Y₂RhCuAl₄ (Amm2, orthorhombic)
functional: r2SCAN
shortest Cu–Al distance: 2.50 Å
shortest Rh–Al distance: 2.54 Å
shortest Y–Rh distance: 2.86 Å
shortest Y–Cu distance: 2.89 Å

Tl₂Cu₃(AsF₆)F₆ (R-3m, rhombohedral)
functional: r2SCAN+rVV10
shortest As–F distance: 1.74 Å
shortest Cu–F distance: 1.93 Å
shortest Tl–F distance: 2.66 Å

RbLa2Ti2TaO10 (P4mm)
functional: r2SCAN
shortest Ti–O distance: 1.68 Å
shortest Ta–O distance: 1.77 Å
shortest La–O distance: 2.44 Å
shortest Rb–O distance: 3.05 Å

Ag4Al7 (C2/m)
functional: r2SCAN
shortest Ag–Al distance: 2.74 Å
shortest Al–Al bond length: 2.74 Å